Q: What does PBE+D3 give for GaAl3As2Sb2 (Pm, no. 6)?
A: The volume per atom is 26 A^3/atom.

Task: estimate the DFT-r2SCAN result for HfZrBr8 (P2, no. 3) (remark: doubtful: it includes the strain energy of another functional's geometry).
Answer: formation energy from the elements -1.8 eV per atom

Q: What does rVV10 give for a neutral Te vacancy (site 6 of 7) in Mo2V2SeTe7 (P3m1) (36-atom cell)?
A: The density of electronic states g(E) within roughly 0.4 eV on either side of the Fermi level is 0.394 states/eV per atom, the DOS spin polarization near EF is 7.10 %, the total spin magnetic moment of the cell is 7.503 μB and the highest spin moment of any atom is 1.613 μB.

Task: estimate the DFT-HSE06 result for YSc2InGa2N6 (Cm, no. 8).
Answer: calculated VBM–CBM gap 2.5 eV

Q: What does DFT-PBEsol give for Ni substituting for Ir in Ir2Pd (I4/mmm) (under -0.8% of biaxial strain in the (001) plane, 1 in 18)?
A: The substitution energy is 0.0 eV.

Q: What does PET-OMat-S (machine-learned potential) give for a substitutional zinc impurity at the gallium site (next to 1 As and 3 Sb) in InGa2SbAs2 (P3m1, no. 156) (sublattice concentration 1/8)?
A: The substitution energy is 0.4 eV.

Task: estimate the MACE-MPA-0 (machine-learned potential) result for antiperovskite Ca3NBi (Pm-3m, no. 221).
Answer: longitudinal sound velocity vl (polycrystalline) 4.664 km/s, transverse wave speed cT in a polycrystalline solid 2.870 km/s and Debye temperature from elastic constants 327.7 K

Q: What does DFT (LDA) give for a (010) slab of Fe3Co (Cmmm, no. 65) (6.0 Å thick film)?
A: The magnetic moment is 2.4 μ_B/atom.